Calculated properties

| Compound | Symmetry | System | Functional | Remark | Electron effective mass [m_e] |
|---|---|---|---|---|---|
| Mg4S2SeTe | P3m1, #156 | - | PBEsol | - | 0.22 |
| Bi4Pb4Se5Te5 | Pm, #6 | - | r2SCAN | - | 0.23 |
| CdAl2O4 | P21/m | +2% biaxial strain in the (001) plane | PBEsol | - | 0.33 |
| AlInNa2Se4 | I-4, #82 | - | HSE06 | - | 0.25 |
| C4H5N3O2 | P1, #1 | at 4 gigapascals | r2SCAN+D3(BJ) | doubtful | 2.41 |
| HgCN2 (mercury(II) cyanamide) | P21/c, #14 | - | r2SCAN+rVV10 | - | 1.42 |
| Ge2SeTe | - | isolated sheet, uniaxial strain of +3% parallel to the shortest primitive vector | HSE12s | - | 0.10 |
| orthorhombic vanadia | Pmmn, #59 | under +4.5% shear between [001] and [010] | MS-PBEl | - | 2.82 |